Computed values

Compound, Space group, System, Theory, Remark, Result
boron phosphide, F-43m, "under uniaxial tension along [100], all other stress components relaxed", RPBE, -, "σ_true (tension, ε = 15%) 42.1 GPa; σ_true (tension, ε = 17.5%) 47.6 GPa; σ_true (tension, ε = 20%) 52.4 GPa; σ_true (tension, ε = 22.5%) 56.6 GPa; σ_true (tension, ε = 25%) 60.0 GPa; σ_true (tension, ε = 27.5%) 62.5 GPa"
Ti2AlN (titanium aluminum nitride), P63/mmc, "MAX phase, tensile loading along [10-10] under uniaxial-stress conditions", DFT-PBEsol, -, "σ_true (tension, ε = 30%) 25.6 GPa"
titanium mononitride, Fm-3m, "ordered alloy with Hf on 1 of 8 Ti sites, neutral Ti7HfN8 cell of symmetry Fm-3m, in tension along [100], other stresses relaxed", RPBE, -, "σ_true (tension, ε = 1%) 4.52 GPa; σ_true (tension, ε = 2.5%) 10.4 GPa; σ_true (tension, ε = 5%) 18.1 GPa; σ_true (tension, ε = 7.5%) 23.5 GPa; σ_true (tension, ε = 10%) 26.5 GPa; σ_true (tension, ε = 12.5%) 27.4 GPa"
ruthenium metal, P63/mmc, "ordered alloy with Sc on 1 of 16 Ru sites, cell formula Ru15Sc, SG P-6m2, charge 0, tensile axis [0001], other σ_ij = 0", DFT-PBEsol, -, "σ_true (tension, ε = 13.6%) 33.9 GPa; σ_true (tension, ε = 15%) 33.8 GPa; σ_true (tension, ε = 17.5%) 33.1 GPa"
gallium(III) arsenide, F-43m, "ordered alloy with Sn on 1 of 8 Ga sites, cell formula Ga7SnAs8, SG F-43m, charge 0, tensile axis [111], other σ_ij = 0", DFT-PBEsol, -, "σ_true (tension, ε = 1%) 0.63 GPa; σ_true (tension, ε = 2.5%) 1.93 GPa; σ_true (tension, ε = 5%) 4.12 GPa; σ_true (tension, ε = 7.5%) 6.33 GPa; σ_true (tension, ε = 10%) 8.23 GPa; σ_true (tension, ε = 12.5%) 9.71 GPa"
silicon dioxide, P41212, "tetragonal α-cristobalite, [001] tension, other five stress components relaxed", RPBE, past the first instability in r2SCAN, "σ_true (tension, ε = 45%) 49.3 GPa; σ_true (tension, ε = 46.2%) 48.7 GPa; σ_true (tension, ε = 47.5%) 47.2 GPa; σ_true (tension, ε = 48.8%) 45.9 GPa; σ_true (tension, ε = 50%) 44.3 GPa"
TiAl, P4/mmm, "L10 structure, in tension along [100], other stresses relaxed", DFT-PBEsol, past the first instability in r2SCAN, "σ_true (tension, ε = 15%) 17.1 GPa; σ_true (tension, ε = 16.2%) 17.7 GPa; σ_true (tension, ε = 17.5%) 18.0 GPa; σ_true (tension, ε = 18.1%) 17.8 GPa"
GeTe, R3m, "polar rhombohedral structure, in uniaxial strain normal to (11-20), lateral lattice held", DFT-PBEsol, past the first instability in r2SCAN, "σ_true (tension, ε = 6%) 5.23 GPa; σ_true (tension, ε = 9%) 7.05 GPa; σ_true (tension, ε = 12%) 8.39 GPa; σ_true (tension, ε = 15%) 9.29 GPa; σ_true (tension, ε = 18%) 9.82 GPa; σ_true (tension, ε = 21%) 10.1 GPa"
MoP, P-6m2, "WC-type structure, in tension along [0001], other stresses relaxed", DFT-r2SCAN, past the first instability in r2SCAN, "σ_true (tension, ε = 32.5%) 50.1 GPa; σ_true (tension, ε = 35%) 51.5 GPa; σ_true (tension, ε = 37.5%) 51.6 GPa; σ_true (tension, ε = 40%) 51.4 GPa; σ_true (tension, ε = 42.5%) 49.5 GPa"
NiSi2, Fm-3m, "fluorite-type structure, in tension along [100], other stresses relaxed", DFT-PBEsol, -, "σ_true (tension, ε = 15%) 13.8 GPa; σ_true (tension, ε = 17.5%) 15.8 GPa; σ_true (tension, ε = 20%) 17.8 GPa; σ_true (tension, ε = 22.5%) 19.6 GPa; σ_true (tension, ε = 25%) 21.0 GPa; σ_true (tension, ε = 27.5%) 22.2 GPa"
Pt, Fm-3m, "in tension along [100], other stresses relaxed", DFT-PBEsol, sensitive to the electronic smearing, "σ_true (tension, ε = 1%) 1.53 GPa; σ_true (tension, ε = 2.5%) 3.95 GPa; σ_true (tension, ε = 5%) 8.09 GPa"
indium(III) phosphide, F-43m, "ordered alloy with Mg on 1 of 8 In sites, cell formula In7MgP8, SG F-43m, charge 0, tensile axis [111], other σ_ij = 0", RPBE, -, "σ_true (tension, ε = 1%) 0.77 GPa; σ_true (tension, ε = 2.5%) 1.91 GPa; σ_true (tension, ε = 5%) 3.82 GPa; σ_true (tension, ε = 7.5%) 5.69 GPa; σ_true (tension, ε = 10%) 7.36 GPa; σ_true (tension, ε = 12.5%) 8.65 GPa"
zinc(II) oxide, P63mc, "hexagonal wurtzite, tensile loading parallel to [10-11], cell otherwise free to deform", RPBE, -, "σ_true (tension, ε = 15%) 16.2 GPa; σ_true (tension, ε = 16.2%) 17.0 GPa; σ_true (tension, ε = 17.5%) 16.7 GPa"
ruthenium(IV) oxide, P42/mnm, "rutile-type, [001] uniaxial tension, all other stress components relaxed", DFT-PBEsol, -, "σ_true (tension, ε = 1%) 4.33 GPa; σ_true (tension, ε = 2.5%) 10.9 GPa; σ_true (tension, ε = 5%) 21.9 GPa; σ_true (tension, ε = 7.5%) 32.1 GPa; σ_true (tension, ε = 10%) 41.0 GPa; σ_true (tension, ε = 12.5%) 48.3 GPa"
rhodium metal, Fm-3m, "uniaxial strain ε_zz, z ⊥ (110), ε_xx = ε_yy = ε_xy = 0", RPBE, past the first instability in r2SCAN, "σ_true (tension, ε = 12%) 27.6 GPa; σ_true (tension, ε = 15%) 29.3 GPa; σ_true (tension, ε = 18%) 30.0 GPa; σ_true (tension, ε = 21%) 29.9 GPa; σ_true (tension, ε = 24%) 29.8 GPa; σ_true (tension, ε = 27%) 29.7 GPa"
stannous oxide, P4/nmm, "litharge structure, in tension along [001], other stresses relaxed", optB88-vdW, -, "σ_true (tension, ε = 1%) 0.25 GPa; σ_true (tension, ε = 2.5%) 0.55 GPa; σ_true (tension, ε = 5%) 1.00 GPa; σ_true (tension, ε = 7.5%) 1.29 GPa; σ_true (tension, ε = 10%) 1.46 GPa; σ_true (tension, ε = 12.5%) 1.58 GPa"
zirconium mononitride, Fm-3m, "uniaxial strain ε_zz, z ⊥ (100), ε_xx = ε_yy = ε_xy = 0", DFT-PBEsol, past the first instability in r2SCAN, "σ_true (tension, ε = 12%) 33.9 GPa; σ_true (tension, ε = 13.4%) 34.1 GPa; σ_true (tension, ε = 15%) 33.8 GPa; σ_true (tension, ε = 18%) 32.5 GPa"
aluminum arsenide, F-43m, "uniaxial tension along [111] superimposed on a constant hydrostatic tensile stress of 2 GPa, other stress components relaxed, stress and strain relative to the hydrostatic state", RPBE, -, "σ_true (tension, ε = 15%) 9.80 GPa; σ_true (tension, ε = 16.2%) 9.65 GPa; σ_true (tension, ε = 17.5%) 9.30 GPa"
Be, P63/mmc, "in tension along [2-1-10], other stresses relaxed", DFT-PBEsol, -, "σ_true (tension, ε = 13.2%) 21.3 GPa; σ_true (tension, ε = 15%) 20.8 GPa"
TiSi2, Cmcm, "C49 structure, axes a < c < b, in tension along [001], other stresses relaxed", DFT-PBEsol, -, "σ_true (tension, ε = 1%) 2.67 GPa; σ_true (tension, ε = 2.5%) 6.57 GPa; σ_true (tension, ε = 5%) 12.6 GPa; σ_true (tension, ε = 7.5%) 17.2 GPa; σ_true (tension, ε = 10%) 20.5 GPa; σ_true (tension, ε = 12.5%) 23.1 GPa"
tantalum trialuminide, I4/mmm, "D0₂₂ type, tensile loading along [001] superimposed on 2 GPa hydrostatic tension held fixed, remaining stresses relaxed, stress and strain referred to the hydrostatically stretched state", DFT-PBEsol, past the first instability in r2SCAN, "σ_true (tension, ε = 15%) 25.9 GPa; σ_true (tension, ε = 17.5%) 27.6 GPa; σ_true (tension, ε = 20%) 28.7 GPa; σ_true (tension, ε = 22.5%) 29.3 GPa; σ_true (tension, ε = 25%) 29.3 GPa; σ_true (tension, ε = 27.5%) 29.0 GPa"
Pd2Al3, P-3m1, "D513 structure, in tension along [2-1-10], other stresses relaxed", DFT-r2SCAN, past the first instability in r2SCAN, "σ_true (tension, ε = 15%) 19.8 GPa; σ_true (tension, ε = 17.5%) 20.9 GPa; σ_true (tension, ε = 20%) 21.3 GPa; σ_true (tension, ε = 22.5%) 21.3 GPa; σ_true (tension, ε = 25%) 21.0 GPa; σ_true (tension, ε = 27.5%) 20.5 GPa"
boron nitride, P63/mmc, "layered hexagonal polymorph under tensile loading along [2-1-10], other stresses relaxed", rev-vdW-DF2, -, "σ_true (tension, ε = 1%) 8.14 GPa; σ_true (tension, ε = 2.5%) 19.6 GPa; σ_true (tension, ε = 5%) 37.0 GPa; σ_true (tension, ε = 7.5%) 52.3 GPa; σ_true (tension, ε = 10%) 64.8 GPa; σ_true (tension, ε = 12.5%) 75.4 GPa"
elemental silver, Fm-3m, "under uniaxial tension along [211], all other stress components relaxed", DFT-r2SCAN, past the first instability in r2SCAN, "σ_true (tension, ε = 10%) 5.80 GPa; σ_true (tension, ε = 12.5%) 6.40 GPa; σ_true (tension, ε = 15%) 6.70 GPa; σ_true (tension, ε = 17.5%) 6.74 GPa; σ_true (tension, ε = 20%) 6.60 GPa"